LaPtZnAl2 (P4/nmm)
functional: r2SCAN meta-GGA
nearest-neighbour Pt–Al distance: 2.49 Å
nearest-neighbour Zn–Al distance: 2.62 Å
nearest-neighbour La–Al distance: 3.29 Å

Au1 Ba3 Rh1 (P2₁/m, no. 11)
functional: r2SCAN meta-GGA
calculated E_gap: 0.00 eV

Ga2 Pd8 Te1 (Immm, no. 71)
functional: r2SCAN meta-GGA
average interband ε₂ between 800 and 2500 nm: 43

Cu3 Hf5 (P4/mmm, no. 123)
functional: r2SCAN meta-GGA
ρ × λ (worst axis): 31.8 ×10⁻¹⁶ Ω m²
degree of transport spin polarisation: -10 %

C₆H₁₃NO₂ (P1, no. 1)
functional: HSE06 hybrid DFT
calculated E_gap: 6.82 eV

Ag2 Cl4 Na1 (Imma, no. 74)
functional: r2SCAN+rVV10
real part of the dielectric constant at a wavelength of 633 nm: 1.5
imaginary part of the dielectric function at 633 nm: 1.1

Fe2 Mn1 O12 P3 (C2/c, no. 15)
functional: r2SCAN+U
B0: 117 GPa

Ba2ScWO6 (R-3m)
functional: HSE06 hybrid DFT
calculated E_gap: 0.60 eV